First-principles data

According to RPBE+D4, O diffusion along the metastable form of the coincidence interface of Mo(110) with two sheets of graphene (matched at 16:22 surface cells, rotated by 6.2°, graphene strained by -0.1% and -2.6%) (remark: the same calculation in r2SCAN missed its lab check; an idealized interface; its electronic state is unsure; its dispersion energy is unsure; some host atoms leave their sites in the lowest form; the clean interface may be only metastable) has a Q = E_f + Em along [-111] (E_f = 0 if no defect must form) of 1.58 eV and a Q = E_f + Em along [1-12] (E_f = 0 if no defect must form) of 1.58 eV.
At the RPBE//rev-vdW-DF2 level, CH3OH on EtCp-precovered Rh(211) (1.7 EtCp/nm²) (1.78 nm² cell) (remark: the same calculation in rev-vdW-DF2 missed its lab check on clean surfaces; the clean surface's cell may differ in width) shows an adsorption energy penalty vs. the clean surface (positive = weaker binding) of 0.18 eV.
At the HSE06 on r2SCAN geometries level, an O atom (bonded to 4 Zn; 3.09 Å from the defect) at an O vacancy holding one H (charge -1; as H on metal; the missing O was bonded to 1 Ga and 2 Zn; nearest metals Zn at 1.4 Å, Ga at 1.6 Å, Zn at 2.3 Å, Zn at 3.2 Å and Zn at 3.3 Å) in gallium zinc oxide (amorphous, 1 Ga per 2 Zn) (remark: such values missed their lab check; a learned potential made the glass; metals trap two of the electrons, and in HSE06 such forms are almost never as stable as charge +1) shows a ¹⁷O NMR quadrupolar coupling parameter C_Q of 3.04 MHz.
At the r2SCAN meta-GGA level, W in Pm-3n (A15 structure, in shear on (001) along [110], other stresses relaxed) (remark: the structure may change to another form before the highest stress; past the first instability in r2SCAN) shows a relative change in shear-plane spacing at 45.5% shear strain of 1.5 %.
According to harmonic transition-state theory on optB88-vdW//rev-vdW-DF2, the reaction Ti(CH3CH(CH3)O)4* → Ti(CH3CH(CH3)O)3(CH3C(CH3)O)* + H* on Si-terminated C54-TiSi2(111) precovered with 3.3 N(CH3)2 per nm² (1.82 nm² cell) (remark: the same calculation in rev-vdW-DF2 missed its lab check on clean surfaces' barriers; may be too fast, as any rise to the separated fragments isn't counted) has a log10 of the forward rate constant in s⁻¹ at 200 °C of -3.0, a log10 of the forward rate constant in s⁻¹ at 300 °C of -0.1, a log10 of the forward rate constant in s⁻¹ at 400 °C of 2.0 and a log10(reaction probability per collision from the gas) at 300 °C, site blocking by the layer ignored of -8.7.
At the r2SCAN+rVV10 on r2SCAN geometries level, an Ir atom inserted into amorphous La2Si2O7 (charge 0, mean over cells' lowest sites) (remark: not checked against measurements; a learned potential made the glass) shows a heat of solution relative to bulk Ir of 3.20 eV and a solution energy relative to an isolated Ir atom of -4.37 eV.
According to RPBE//rev-vdW-DF2, atomic Cl adsorbed on Al/Cu-terminated η2-CuAl(001) (axes b < c < a) (remark: the same calculation in rev-vdW-DF2 missed its lab check on binding energies) has a ΔG_ads (harmonic approximation, 200 °C, 10 Pa) of -2.76 eV, a ΔG_ads (harmonic approximation, 300 °C, 10 Pa) of -2.56 eV and a ΔG_ads (harmonic approximation, 400 °C, 10 Pa) of -2.37 eV.
According to DFT (PBEsol), the band of the O-H stretch of hydrogen-bonded OH bonded to Hf and In (one mode per cell) at the reacting site before the step O-H* + O-HfCl3* → (O)2HfCl2* + HCl (earlier: HfCl4 binds at O-H and loses Cl as HCl) on amorphous InGaZnO4 with 6.9 OH per nm² (1.2 nm² cell) (remark: not checked against measurements; one small patch, and a learned potential made the glass) has a surface-normal component of the infrared intensity per cell of 330 km/mol.
At the r2SCAN meta-GGA level, a B dopant on a Mg site in B1 magnesium oxide (net spin 1 μB at charge 0 and 0 μB at charge -1) shows a configuration-coordinate difference ΔQ between the q = 0 and q = -1 equilibrium geometries of 4.04 amu^½ Å and a ΔR_max between charge states 0 and -1 of 0.63 angstrom.
At the r2SCAN ΔSCF on r2SCAN+rVV10 geometries level, a surface Si atom (bonded to 4 Si, and to Ni of the adsorbate; 1.1 Å below the adsorbate-free surface's top heavy atom) beside the adsorbed product of the step Si-H* + Ni(acac)2 → Si-Ni(acac)* + Hacac on Si(100)-(2×1) with the dangling bond of every dimer atom saturated by one H (coverage 0.85 per nm²) (remark: its lab check passed, but had no case like this; the product may have lower forms) shows a Si 2p3/2 BE (vs. E_vac of the adsorbate-free surface, one-point calibration to experiment) of 103.92 eV, a silicon 2p3/2 core-electron binding energy shift (ΔCEBE) from the same level in the substrate of 0.07 eV, an initial-state component of the Si 2p3/2 binding energy shift with respect to the substrate line of 0.04 eV and a final-state term of ΔEB(Si 2p3/2) relative to the substrate peak of 0.03 eV.
At the DFT (PBEsol) level, the Ta interstitial in zinc-blende boron phosphide (charge +1) (remark: from a small supercell, whose images affect the defect strongly) shows a separation between the tantalum atom and each of its 3 nearest boron atoms of 2.11 angstrom, a stretching force constant between tantalum and each of its 3 nearest boron atoms of 13.5 eV/Å², a distance between Ta and its 4th closest B neighbour of 2.21 angstrom, a spring constant along the line from tantalum to the 4th closest boron atom of 13.6 eV/Å², a separation between the tantalum atom and each of its 3 nearest phosphorus atoms of 2.41 angstrom and a stretching force constant between tantalum and each of its 3 nearest phosphorus atoms of 10.2 eV/Å².
At the r2SCAN meta-GGA level, an O atom (bonded to 2 Ga and 1 Zn; 3.61 Å from the defect) at an O vacancy with one H 2.3 Å away (charge -1; as H on metal; the missing O was bonded to 2 Ga and 1 Zn; the metals nearest to the vacant site are Zn at 1.2 Å, Ga at 1.7 Å, Ga at 2.5 Å, Ga at 3.0 Å and Ga at 3.1 Å) in gallium zinc oxide (amorphous, 2 Ga per 1 Zn) (remark: not checked against measurements; a learned potential made the glass; metals trap two of the electrons; without the cell's charged background, about 0.2 eV higher per unit of positive charge; with the core hole its sign may differ) shows an initial-state O 1s core-level binding energy shift relative to the O average in the defect-free film of -0.33 eV and an O 1s binding energy shift in the initial-state approximation, relative to the same atom without the defect of -0.13 eV.
At the HSE06 (partly with r2SCAN force constants) + T-matrix level, substitutional Te in diamond (carbon) (charge +1, 1 unpaired electron) (remark: not checked against measurements; leaves out scattering by the defect's spin or reorientation; from a small supercell, whose images affect the defect strongly) shows a lowest resonant phonon-scattering frequency, sharp or broad, from the scattering phase shifts of 3.8 THz.
At the RPBE level, Cu self-diffusion along the coincidence interface of Cu(111) with O-terminated α-Al2O3(0001) (matched at 13:4 surface cells, rotated by 13.9°, Al2O3 strained by -4.2% and -4.2%) (remark: the same calculation in r2SCAN missed its lab check; an idealized interface; may depend on the cell's width; not relaxed in its magnetic state) shows a Cu vacancy formation energy of 0.41 eV and a formation energy of the Cu self-interstitial atom (SIA) of 1.07 eV.
At the PBEsol on HSE06 geometries level, a complex of a vacancy on the Al sublattice and the H interstitial in theta-alumina (charge 0, spin 1, on the Al site with 4 O at a mean 1.77 Å, about C1 symmetry) shows a total spin population on the Al atoms of -0.02 electrons, a total spin population on the H atoms of 0.00 electrons and a total spin population on the O atoms of 2.02 electrons.
According to r2SCAN+rVV10, the band of the antisymmetric La-O stretch of OH bonded to three La (mixed with the bend of OH bonded to three La; 4 modes per cell) on hydroxyl-terminated hexagonal La2O3(0001) with a surface OH density of 10.0 nm⁻² (1.2 nm² cell) (remark: not checked against measurements; one of several forms of this termination; less sure, as it couples to atoms that were held) has a surface-normal component of the infrared intensity per cell of 12 km/mol.